{"formula": "Sc2Pd3Ga", "sg": "P-3m1", "xc": "r2SCAN meta-GGA", "γ (most stable face and termination) [J/m^2]": 1.23, "work function ϕ of the energetically favoured termination of the easiest-to-form crystal face [eV]": 3.91}
{"formula": "Hf2ZrP", "sg": "Cmcm", "xc": "r2SCAN meta-GGA", "γ (most stable face and termination) [J/m^2]": 1.86, "work function ϕ of the energetically favoured termination of the easiest-to-form crystal face [eV]": 4.05}
{"formula": "Zr8N5", "sg": "P-4m2", "xc": "r2SCAN meta-GGA", "γ (most stable face and termination) [J/m^2]": 1.62}
{"formula": "Y3Cu2Ga", "sg": "Cmcm", "xc": "r2SCAN meta-GGA", "γ (most stable face and termination) [J/m^2]": 0.93, "work function ϕ of the energetically favoured termination of the easiest-to-form crystal face [eV]": 2.97}
{"formula": "Y5SnS4", "sg": "I4/m", "xc": "r2SCAN+rVV10", "γ (most stable face and termination) [J/m^2]": 0.73, "work function ϕ of the energetically favoured termination of the easiest-to-form crystal face [eV]": 2.93}
{"formula": "Ac4GeTe3", "sg": "Cmmm", "xc": "r2SCAN+rVV10", "γ (most stable face and termination) [J/m^2]": 0.51, "work function ϕ of the energetically favoured termination of the easiest-to-form crystal face [eV]": 2.58}
{"formula": "Sc8CN3", "sg": "R-3m", "xc": "r2SCAN meta-GGA", "γ (most stable face and termination) [J/m^2]": 1.44, "work function ϕ of the energetically favoured termination of the easiest-to-form crystal face [eV]": 4.41}
{"formula": "TaRuSi", "sg": "Ima2", "xc": "r2SCAN+rVV10", "γ (most stable face and termination) [J/m^2]": 2.60}
{"formula": "CuPtTe4", "sg": "P2/m", "xc": "r2SCAN+rVV10", "γ (most stable face and termination) [J/m^2]": 0.33, "work function ϕ of the energetically favoured termination of the easiest-to-form crystal face [eV]": 4.81}
{"formula": "Nb2GaC MAX phase", "sg": "P63/mmc", "xc": "r2SCAN meta-GGA", "γ (most stable face and termination) [J/m^2]": 2.01}
{"formula": "Ba12Pd5Cu", "sg": "C2/m", "xc": "r2SCAN+rVV10", "γ (most stable face and termination) [J/m^2]": 0.28, "work function ϕ of the energetically favoured termination of the easiest-to-form crystal face [eV]": 2.48}
{"formula": "Cu4Ag3", "sg": "I4/mmm", "xc": "r2SCAN meta-GGA", "γ (most stable face and termination) [J/m^2]": 1.01, "work function ϕ of the energetically favoured termination of the easiest-to-form crystal face [eV]": 4.20}
{"formula": "Ca3Rh2Bi3", "sg": "Cmcm", "xc": "r2SCAN meta-GGA", "γ (most stable face and termination) [J/m^2]": 0.45, "work function ϕ of the energetically favoured termination of the easiest-to-form crystal face [eV]": 3.69}
{"formula": "Mn3Co2RhAs3", "sg": "Amm2", "xc": "r2SCAN meta-GGA", "γ (most stable face and termination) [J/m^2]": 0.71, "work function ϕ of the energetically favoured termination of the easiest-to-form crystal face [eV]": 4.80}
{"formula": "Ti3Zn2O", "sg": "P4132", "xc": "DFT (PBEsol)", "γ (most stable face and termination) [J/m^2]": 2.01}
{"formula": "YTiSi", "sg": "P4/nmm", "xc": "r2SCAN+rVV10", "γ (most stable face and termination) [J/m^2]": 0.98, "work function ϕ of the energetically favoured termination of the easiest-to-form crystal face [eV]": 2.94}
{"formula": "Zr10Ir3Pt3", "sg": "P-62m", "xc": "r2SCAN meta-GGA", "γ (most stable face and termination) [J/m^2]": 1.62}
{"formula": "Ta5Re", "sg": "P4/mmm", "xc": "r2SCAN+rVV10", "γ (most stable face and termination) [J/m^2]": 2.92, "work function ϕ of the energetically favoured termination of the easiest-to-form crystal face [eV]": 4.98}
{"formula": "Ti4C3N", "sg": "R-3m", "xc": "r2SCAN meta-GGA", "γ (most stable face and termination) [J/m^2]": 1.66, "work function ϕ of the energetically favoured termination of the easiest-to-form crystal face [eV]": 3.88}
{"formula": "Ta2Te", "sg": "P4/nmm", "xc": "r2SCAN+rVV10", "γ (most stable face and termination) [J/m^2]": 0.26, "work function ϕ of the energetically favoured termination of the easiest-to-form crystal face [eV]": 3.79}
{"formula": "Nb3AsTe3", "sg": "P6_3/m", "xc": "r2SCAN+rVV10", "γ (most stable face and termination) [J/m^2]": 0.53, "work function ϕ of the energetically favoured termination of the easiest-to-form crystal face [eV]": 5.07}
{"formula": "scheelite-type BaWO4", "sg": "I41/a", "xc": "r2SCAN+rVV10", "γ (most stable face and termination) [J/m^2]": 0.57}
{"formula": "MgAl2Ge2", "sg": "P-3m1", "xc": "r2SCAN meta-GGA", "γ (most stable face and termination) [J/m^2]": 0.64, "work function ϕ of the energetically favoured termination of the easiest-to-form crystal face [eV]": 2.85}
{"formula": "Sc5P4Se", "sg": "I4/m", "xc": "r2SCAN meta-GGA", "γ (most stable face and termination) [J/m^2]": 0.75, "work function ϕ of the energetically favoured termination of the easiest-to-form crystal face [eV]": 3.78}
{"formula": "NbCuAl", "sg": "Amm2", "xc": "r2SCAN meta-GGA", "γ (most stable face and termination) [J/m^2]": 1.80, "work function ϕ of the energetically favoured termination of the easiest-to-form crystal face [eV]": 4.15}
{"formula": "Hf3GaC2", "sg": "P6_3/mmc", "xc": "r2SCAN meta-GGA", "γ (most stable face and termination) [J/m^2]": 1.99, "work function ϕ of the energetically favoured termination of the easiest-to-form crystal face [eV]": 4.51}
{"formula": "Zr4C3N", "sg": "R-3m", "xc": "r2SCAN meta-GGA", "γ (most stable face and termination) [J/m^2]": 1.65, "work function ϕ of the energetically favoured termination of the easiest-to-form crystal face [eV]": 3.28}
{"formula": "Hf8C5", "sg": "R-3m", "xc": "r2SCAN meta-GGA", "γ (most stable face and termination) [J/m^2]": 1.97, "work function ϕ of the energetically favoured termination of the easiest-to-form crystal face [eV]": 3.65}
{"formula": "CaTcO3", "sg": "Pnma", "xc": "r2SCAN meta-GGA", "γ (most stable face and termination) [J/m^2]": 1.17}
{"formula": "cerium diantimonide", "sg": "Cmce", "xc": "r2SCAN+rVV10", "γ (most stable face and termination) [J/m^2]": 0.59, "work function ϕ of the energetically favoured termination of the easiest-to-form crystal face [eV]": 4.56}
{"formula": "Y5SbTe4", "sg": "I4/m", "xc": "r2SCAN+rVV10", "γ (most stable face and termination) [J/m^2]": 0.55, "work function ϕ of the energetically favoured termination of the easiest-to-form crystal face [eV]": 3.25}
{"formula": "Ti5CN4", "sg": "R-3m", "xc": "r2SCAN meta-GGA", "γ (most stable face and termination) [J/m^2]": 1.56, "work function ϕ of the energetically favoured termination of the easiest-to-form crystal face [eV]": 2.99}